Computed values

formula  symmetry  method  result
In2Te  P-3m1  PBEsol+SOC  plasma frequency ω_p 5.1 eV; root mean square electron velocity on the Fermi surface 0.95 ×10⁶ m/s; electronic density of states N(E_F) for both spin directions 0.33 per eV per atom; electron-phonon coupling strength 0.61; electron-phonon coupling parameter for transport 0.59; median phonon energy weighted by α_tr²F(ω)/ω 7.4 meV
Ni3CdN  Pm-3m  r2SCAN  plasma frequency ω_p 3.5 eV; root mean square electron velocity on the Fermi surface 0.33 ×10⁶ m/s; Allen–Dynes logarithmically averaged phonon energy 15 meV; Allen–Dynes root-mean-square phonon frequency ω_2 24 meV; λ⟨(ħω)²⟩ 450 meV²; energy below which phonons contribute 50% of the EPC constant λ 15 meV
CaZrNi2As2  P63/mmc  r2SCAN  plasma frequency ω_p 3.4 eV; root mean square electron velocity on the Fermi surface 0.45 ×10⁶ m/s; electronic density of states N(E_F) for both spin directions 0.37 per eV per atom; electron-phonon coupling strength 0.40; electron-phonon coupling parameter for transport 0.38; median phonon energy weighted by α_tr²F(ω)/ω 12 meV
Ca3Ag2Al7  R-3m, no. 166  r2SCAN  plasma frequency ω_p 4.8 eV; root mean square electron velocity on the Fermi surface 0.69 ×10⁶ m/s; Allen–Dynes logarithmically averaged phonon energy 21 meV; Allen–Dynes root-mean-square phonon frequency ω_2 25 meV; λ⟨(ħω)²⟩ 210 meV²; energy below which phonons contribute 50% of the EPC constant λ 24 meV